Computed values

W occupying a Ru site at the coincidence-site-lattice Σ7 (321)[-111] symmetric tilt boundary in CsCl-type RuAl (solute on the most highly compressed Ru site, 1.00 nm² of boundary per solute atom) was studied in r2SCAN (remark: not checked against measurements), where its segregation energy from a substitutional site in bulk RuAl (negative if bound) equals -0.33 eV.